formula, system, method, remark, result
amorphous SiO₂ surface with a coverage of 4.1 OH/nm², "etch step (*O)Si(OH)3 + H2O(g) → *OH + Si(OH)4(g) (H2O breaking the last Si-O back bond; once the site has reacted with 2 H2O), at the Si that starts bonded to O at 1.62, O at 1.63, O at 1.63 and O at 1.63 Å, whose 1.63 Å bond breaks, 1.45 nm² cell", HSE06-D3(BJ)//r²SCAN+rVV10, "not checked against measurements; one patch of a glass that a learned potential made; one site of one small amorphous model; the surface is metastable, as it has a lower form", "pre-reaction adsorption energy (negative = favorable) -0.65 eV; overall reaction energy (isolated reactants to isolated products) 0.80 eV; reaction energy ΔE_r (free reactants to adsorbed products, desorption excluded) -0.01 eV; energy required to desorb the volatile reaction product 0.80 eV"
Si(110) with a monolayer of H (one on each outermost Si atom), "etch step (*Si)(*SiH)2SiCl + HCl(g) → (*Si)(*SiH)SiCl2 + *SiH2 (HCl breaking the Si-Si chain bond), 1.25 nm² cell", r²SCAN+rVV10, not checked against measurements, pre-reaction adsorption energy (negative = favorable) -0.20 eV; energy change on forming the product from the separated reactants 0.86 eV
β-Si₃N₄(0001) without adsorbates, "reaction Hf(NMe2)4 → Hf(NMe2)3* + NMe2* (dissociative adsorption), 1.50 nm² cell", ωB97M-V//r²SCAN+rVV10, not checked against measurements, "adsorption energy prior to reaction, negative for binding -6.48 eV"
hydroxylated alpha-Al₂O₃ (0001) surface with 15.3 bridging OH groups per square nanometre, "reaction O-H* + MgCp2 → O-Mg(C5H5)* + CpH (first ligand exchange), 1.37 nm² cell", rev-vdW-DF2//r²SCAN+rVV10, not checked against measurements, "adsorption energy prior to reaction, negative for binding -1.08 eV; reaction energy ΔE, separated reactants → separated products -0.38 eV; reaction energy at the most stable site found, from separated reactants to separated products -1.26 eV; E(adsorbed products) − E(separated reactants), before desorption -0.96 eV; energy needed to release the adsorbed product into the gas phase 0.57 eV"
"Ge(100)-(2×1), OH + H on every dimer, non-alternating (all OH on the same side of the dimer row)", "reaction O-H* + WF6 → O-WF5* + HF (first ligand exchange), 1.28 nm² cell", r²SCAN+rVV10, not checked against measurements, "adsorption energy prior to reaction, negative for binding -0.92 eV; reaction energy ΔE, separated reactants → separated products -0.63 eV; E(adsorbed products) − E(separated reactants), before desorption -1.29 eV; energy needed to release the adsorbed product into the gas phase 0.66 eV"
clean Si(001)-2x1, "reaction AsH2C(CH3)3(g) → AsHC(CH3)3* + H* (dissociative adsorption) at the two atoms of one dimer (bare Ge and bare Ge), 2.36 nm² cell", RPBE//r²SCAN+rVV10, not checked against measurements, "adsorption energy prior to reaction, negative for binding -0.44 eV; E(product) − E(separated reactants) -0.75 eV"
bare α-MoO3(010), "ligand transfer O* + SF4 → O-SF3* + F*, which hands F to a top Mo atom (originally bonded to 6 O), 1.29 nm² cell", RPBE//r²SCAN+rVV10, not checked against measurements; the slab may be too thin, "pre-reaction adsorption energy, negative for a bound state 0.31 eV; energy of the product relative to the separated reactants 1.24 eV; minimum ΔE_rxn over the sites sampled (separated reactants → product) 0.98 eV"
clean surface of amorphous HfO₂, "etch step CHF3(g) → CF2 (near the surface, with no covalent bond to it) + F (on 1 Hf) + H (on 1 O) (CHF3 breaking its C-F bond), 1.19 nm² cell", rev-vdW-DF2//r²SCAN+rVV10, not checked against measurements; one patch of a glass that a learned potential made, "pre-reaction adsorption energy, negative for a bound state -0.70 eV; energy of the product relative to the separated reactants -0.40 eV"
pristine wurtzite ZnO(101̄0), "ligand transfer O* + NbF5 → O-NbF4* + F*, which hands F to a top Zn atom (originally bonded to 3 O), 1.34 nm² cell", ωB97M-V//r²SCAN+rVV10, not checked against measurements, "pre-reaction adsorption energy, negative for a bound state -3.07 eV; energy of the product relative to the separated reactants -2.72 eV"
"GaN(101̄0) with NH₂ on every surface Ga and H on every surface N, one per atom", "reaction NH2* + aniline → NHPh* + NH3 (surface group's replacement), 0.99 nm² cell", r²SCAN+rVV10, not checked against measurements, "adsorption energy prior to reaction, negative for binding -0.73 eV; reaction energy ΔE, separated reactants → separated products -0.20 eV; reaction energy at the most stable site found, from separated reactants to separated products -0.32 eV; E(adsorbed products) − E(separated reactants), before desorption -0.71 eV; energy needed to release the adsorbed product into the gas phase 0.51 eV"